DFT results

## Sr3AsClBr2 [P4/mmm]
r²SCAN results
effective mass of electrons: 0.41 m_e

## Ca2CrO3Br [P4/nmm]
r2SCAN+D3(BJ) results
remark: not the ground state; doubtful
effective mass of electrons: 2.03 m_e

## InSiTe3, two-dimensional crystal, under an in-plane biaxial strain of +1.5%
HSE06 results
effective mass of electrons: 0.34 m_e

## CoAu3C6N6 [P-31m]
PBEsol+U results
remark: doubtful
effective mass of electrons: 1.60 m_e

## C8H2I4O4 [C2/m]
vdW-DF2 results
remark: doubtful
effective mass of electrons: 1.01 m_e

## Na2SiMoN4 [I-4]
r²SCAN results
effective mass of electrons: 1.55 m_e

## Tl2GeBr3Cl2I [Cm], lattice fixed to that of Cs2GeBr3Cl2I
HSE06 results
effective mass of electrons: 0.57 m_e

## LuInCl6 [C2/c]
v2-sregTM results
effective mass of electrons: 0.89 m_e

## Ba2Sr4N3H3 [C2/m], +1.5% biaxial strain in the (010) plane, other dimensions held
HSE03 results
effective mass of electrons: 0.60 m_e

## chalcopyrite AgAlTe2, (100) biaxial strain, ε = -3%
PBEsol results
effective mass of electrons: 0.11 m_e

## ilmenite-type MgGeO3, ε = -1.5% along [1-100], all other strain components zero
AM05 results
effective mass of electrons: 0.34 m_e

## MgPb2ZnSe4 [I-4]
PBEsol results
effective mass of electrons: 0.45 m_e

## RbKLiP [P63mc]
PBEsol results
remark: doubtful: the gap is so narrow that the bands may be inverted
effective mass of electrons: 0.14 m_e

## C2N2S3 [Pnma]
HSE12s results
effective mass of electrons: 0.90 m_e

## InGaMgO4 [R3m], +1.6% biaxial strain in the (0001) plane, other dimensions held
LDA results
effective mass of electrons: 0.24 m_e

## Mg3TeSe2 [Immm], biaxially strained by +2% in the (010) plane, cell otherwise fixed
HSE06 results
effective mass of electrons: 0.26 m_e

## SnGe4S3Te2 [R3m], (0001) biaxial strain, ε = +2.4%
PBEsol results
remark: doubtful: the gap is so narrow that the bands may be inverted
effective mass of electrons: 0.12 m_e

## Sc3Ga2N5 [I-4m2], biaxially strained by -3.6% in the (001) plane, cell otherwise fixed
r²SCAN results
effective mass of electrons: 0.85 m_e

## ZnH2 [Pbcn]
PBEsol results
effective mass of electrons: 0.24 m_e

## Al4As3Sb [R3m], under uniaxial strain of -1% in the [0001] direction
HSE06 results
effective mass of electrons: 0.32 m_e

## C3H7NO2 [P-1], P = 1 GPa
mTASK results
effective mass of electrons: 4.68 m_e

## InSiO3 [P-31m], under uniaxial strain of -1% in the [1-100] direction
r²SCAN results
effective mass of electrons: 0.35 m_e

## Ba2PBr [R-3m]
EV93 results
effective mass of electrons: 0.56 m_e

## Pb3CdS2Se2 [R3m], (11-20) biaxial strain, ε = -1.5%
r²SCAN results
remark: doubtful
effective mass of electrons: 0.18 m_e